Calculated properties

Calculations on the gas-phase reaction SiHCl3 + HF → SiFCl3 + H2 with r²SCAN-D4//PBE0-D3(BJ) (remark: not checked against measurements; the barrier from the reactants' complex may be much higher) yield an activation enthalpy at 298 K (one step, from separated reactants) of 120.1 kJ/mol. Calculations on an As dopant on a Ga site (As_Ga) in hexagonal GaN (charge 0, atom: N with 4 Ga at 1.87 to 2.21 Å, 2.7 Å from the defect) with HSE06 ΔSCF on r²SCAN geometries (remark: such values missed their lab check) yield a core-level N 1s binding-energy shift (relative to the perfect crystal) of -1.51 eV. Calculations on a B interstitial (Bᵢ) in anatase TiO₂ (space group I4₁/amd) with HSE (remark: a lower state may be missing; this method missed its lab check) yield a highest stable charge of 3 e and a lowest stable charge of 0.00 e. With HSE06 on r²SCAN geometries, we obtain for an O atom (neighbours In at 2.06 Å (which has 4 O), In at 2.15 Å (4 O), In at 2.24 Å (6 O); 3.65 Å from the defect) at an O vacancy holding one H (charge 0; as H on metal; the missing O was bonded to 1 In, 2 Ga and 1 Zn; nearest metals In at 1.8 Å, Ga at 2.0 Å, Zn at 2.2 Å, Ga at 2.5 Å and Ga at 3.5 Å) in amorphous phase of In-Ga-Zn-O with 3:2:1 cation stoichiometry (remark: not checked against measurements; a learned potential made the glass; it may ionize in a larger cell; this form is never the stable one in HSE06) an isotropic ¹⁷O hyperfine coupling of -47.1 MHz, a principal ¹⁷O hyperfine value (smallest in size) of -36.1 MHz, a principal ¹⁷O hyperfine value (middle in size) of -36.4 MHz and a principal ¹⁷O hyperfine value (largest in size) of -68.8 MHz. With GGA-PBEsol, we obtain for interfacial Bi in the Cu(111)/Si₃N₄(0001) coincidence interface (beta polymorph of Si₃N₄) (one solute per 0.50 nm² of interface, lattice-matched at 9:1 surface cells with a 0° twist, mismatch strain of -0.3% and -0.3% taken up by Si₃N₄) (remark: the same calculation in r2SCAN missed its lab check; an idealized interface, with no sites tried inside the Si3N4; the conductor would break within itself first; the fracture surfaces are metastable; includes a transfer of charge that parted faces wouldn't have) a Rice-Wang change in the work of separation per solute atom (negative if embrittling) (solute on the Si3N4 fracture surface) of -0.79 eV. With r²SCAN+rVV10, we obtain for an isolated Cu atom on Ru(0001) precovered with 1/4 monolayer of C (remark: not checked against measurements; the added element's arrangement is assumed) a hopping diffusion barrier in the easiest direction of 0.275 eV. Calculations on the reaction Si-N + NH3 → Si-NH2 + H-N of one molecule with one Si-N bond in amorphous Hf2Si2O5N2 (at one 1.78 Å bond picked for a low transition state, with the attacked Si bonded to 2 O and 2 N, and the leaving N to 1 Si and 3 Hf at angles of 98°, 112° and 136° to the bond) with PBE0-D3(BJ) on r²SCAN+rVV10 geometries (remark: a learned potential made the glass; the highest of 2 saddles; a higher saddle may lie on the way) yield a computed gap of the cell at Γ (at the transition state) of 5.00 eV. With harmonic transition-state theory on r²SCAN+rVV10//rev-vdW-DF2, we obtain for the reaction CH3NCH2* + O* → CH3NCH* + OH* on Mo(110) (remark: the same calculation in rev-vdW-DF2 missed its lab check on barriers; a lower path, on which other bonds change too, may exist) a log10 of the forward rate constant in s⁻¹ (200 °C, per site at unit coverages) of -2.8, a log10 of the forward rate constant in s⁻¹ (300 °C, per site at unit coverages) of -0.1, a log10 of the forward rate constant in s⁻¹ (400 °C, per site at unit coverages) of 1.9 and a log10 of the backward rate constant in s⁻¹ (300 °C, per site at unit coverages) of 3.3. With PBE0-D3(BJ)/SMD//B3LYP-D4, we obtain for the process H₂O₂ + Ti(NH₂)₃(NHTi(NH₂)₃) → Ti(NH₂)₄ + Ti(NH₂)₃(OOH) in the aqueous phase (un-ionized molecules at 1 M in pure water, without explicit solvation) (remark: checked against only a few measurements) a Gibbs energy of reaction at 25 °C of -30.5 kJ/mol. With RPBE on r²SCAN geometries, we obtain for Fe diffusion via vacancies in tetragonal TiAl₃ (space group I4/mmm) (substitutional on the Al site, paired with V_Al) (remark: not checked against measurements) a solute-vacancy binding energy (positive if they attract) of 0.14 eV. With transition-state theory on optB88-vdW//r²SCAN+rVV10, we obtain for tricarbonyl(2,3-dimethylbutadiene)ruthenium adsorbed on a full inhibitor layer of pyridine (bound by pyridine → C5H4N* + ½ H2; 4.5 per nm²), less one molecule per cell, on bare TiN(100) (1.78 nm² cell) (remark: not checked against measurements; its electronic state is in doubt; with estimated vibrations) a log10 of the rate constant of molecular desorption in s⁻¹ (150 °C) of 12.3. With LDA, we obtain for tetragonal (P42/nmc) ZrO2 with Gd on 12.5% of the cation sites and Ta on 12.5% of the cation sites (stress-free, one quasi-random Zr24Gd4Ta4O64 cell) (remark: the same calculation in r2SCAN+rVV10 missed its lab check) a mean static permittivity (at fixed strain) of 34.4, a lowest principal static permittivity (at fixed strain) of 26.0, a middle principal static permittivity (at fixed strain) of 38.5 and a highest principal static permittivity (at fixed strain) of 38.7. Calculations on a Cl atom (in Cl3Hf; bonded to Hf, and to 2 La of the surface) of the adsorbed product of the step HfCl4 → HfCl3* + Cl* on La₂O₃(0001) (hexagonal phase, clean surface) (at a coverage of 0.83/nm²) with r²SCAN ΔSCF on r²SCAN+rVV10 geometries (remark: its lab check passed, but had no case like this; the product may have lower forms; a little less sure, as it converged slowly) yield a core-level Cl 2p3/2 binding energy (from the vacuum level of the adsorbate-free surface, calibrated to one measured line) of 203.23 eV. Calculations on the reaction Si-N + NH3 → Si-NH2 + H-N of one molecule with one Si-N bond in non-crystalline Si₃N₄ (one scissile bond of 1.8 Å selected for a low-lying transition state, with 4 N around the target Si and 3 Si around the leaving N, whose other bonds are at 114° and 115° to it) with transition-state theory on r²SCAN+rVV10 (remark: not checked against measurements; a learned potential made the glass; other bonds change too; includes the molecule's move from another atom, where it may react more easily; the attacked bond doesn't fully break; no tunnelling or back reaction) yield a log10 of the prefactor in s⁻¹ (including the zero-point term, 25 °C) of 14.2, a log10 of the rate constant in s⁻¹ (once the molecule is beside the bond, 400 °C) of 1.1, a log10 of the prefactor in s⁻¹ (including the zero-point term, 400 °C) of 13.5, a log10 of the rate constant in s⁻¹ (once the molecule is beside the bond, 900 °C) of 6.2 and a log10 of the prefactor in s⁻¹ (including the zero-point term, 900 °C) of 13.3. Calculations on the gas-phase reaction Ir(allyl)(C2H4)2 + H2 → IrH(C2H4)2 + propene with r²SCAN-D4//PBE0-D3(BJ) (remark: not checked against measurements) yield a reaction enthalpy at 298 K of 79.5 kJ/mol. With ωB97X-D3(BJ), we obtain for gaseous RhHF2⁻ (doublet, anion of: difluorohydridorhodium) a zero-point energy of 0.257 eV. With r²SCAN ΔSCF on r²SCAN+rVV10 geometries, we obtain for an Al atom (in C4H9AlO; bonded to O and C, and to 2 O of the surface) of the adsorbed product of the step O-AlMe(OiPr)* + H → O-Al(OiPr)(CH2)* + H2 (earlier: AlMe2(OiPr) monomer binds at O-H and loses Me as CH4) on α-cristobalite SiO₂(101) surface with 4.9 single silanol groups per nm² (at a coverage of 0.61/nm²) (remark: not checked against measurements; the product may have lower forms) a core-level Al 2p3/2 binding-energy shift (relative to Al bonded to O and 2 C in gaseous AlMe2(OiPr)) of 0.15 eV, an initial-state part of the Al 2p3/2 shift (relative to Al bonded to O and 2 C in gaseous AlMe2(OiPr)) of 0.70 eV and a final-state (screening) part of the Al 2p3/2 shift (relative to Al bonded to O and 2 C in gaseous AlMe2(OiPr)) of -0.55 eV. Calculations on an Al dopant on an Y site (Al_Y) in C-type Y₂O₃ (charge 0, on the Y site with 6 O at 2.25 to 2.33 Å, atom: Y with 6 O at 2.22 to 2.45 Å, 3.9 Å from the defect) with r²SCAN ΔSCF (remark: such values missed their lab check, which had only other elements) yield a core-level Y 3d binding-energy shift (relative to the same site in the perfect crystal) of 0.30 eV, a core-level Y 3d binding-energy shift (relative to the mean over Y's sites in the perfect crystal) of 0.27 eV, an initial-state part of the Y 3d shift (relative to the same site in the perfect crystal) of 0.32 eV and a final-state (screening) part of the Y 3d shift (relative to the same site in the perfect crystal) of -0.02 eV. With scalar-relativistic r²SCAN, we obtain for the Ru–La pair (neutral atoms, isolated) (energetically most favorable electronic state identified) a highest occupied orbital energy (0.35 Å apart) of -4.52 eV, a highest occupied orbital energy (0.4 Å apart) of -4.27 eV, a highest occupied orbital energy (0.45 Å apart) of -3.68 eV, a highest occupied orbital energy (0.5 Å apart) of -3.39 eV, a highest occupied orbital energy (0.6 Å apart) of -5.45 eV and a highest occupied orbital energy (0.7 Å apart) of -3.21 eV. With HSE06 ΔSCF on r²SCAN geometries, we obtain for the complex formed by a P dopant on a Si site and C on the Si site (P_Si–C_Si) in 4H-SiC (4H polytype, charge +1, on the Si site with 4 C at 1.88 to 1.89 Å, atom: Si with 4 C at 1.88 to 1.95 Å, 3.1 Å from the defect) (remark: such values missed their lab check; the frozen core may make Si's shifts 10 to 20% too large) a core-level Si 2p binding-energy shift (relative to the same site in the perfect crystal) of 0.53 eV and a core-level Si 2p binding-energy shift (relative to the mean over Si's sites in the perfect crystal) of 0.51 eV. Calculations on the gas-phase dissociation Sn(iPr)(NMe2)3 → Sn(NMe2)3 + iPr with ωB97M-V//ωB97X-D3(BJ) (remark: not checked against measurements) yield a bond dissociation energy at 0 K of 2.40 eV. Calculations on a N interstitial (Nᵢ) in cubic Ni₃Si (space group Pm3̄m) (ground-state site, N–Ni coordination number 6, nitrogen uptake from NH₃ with H₂ evolution) with r²SCAN+rVV10 on rescaled r²SCAN geometries (remark: not checked against measurements) yield a solution energy (without zero-point energy) of 2.89 eV and a solution energy (with zero-point energy from r2SCAN) of 2.50 eV. Calculations on the elementary step Rh(PF₃)₄* + * → Rh(PF₃)₃* + PF₃* on Rh(111) with RPBE//rev-vdW-DF2 yield an activation barrier from the adsorbed reactant of 0.06 eV. Calculations on one Ni atom on free-standing monolayer 1H-MoS2 with a 21.8° tilt boundary of pentagons and heptagons, with Mo-Mo bonds (where it lands, in a periodic sheet of 120 atoms) with HSE06+rVV10 on r²SCAN+rVV10 geometries (remark: the cell has a second, opposite boundary) yield a highest filled level relative to the vacuum (on the atom's side) of -5.79 eV and a lowest empty level relative to the vacuum (on the atom's side) of -5.17 eV.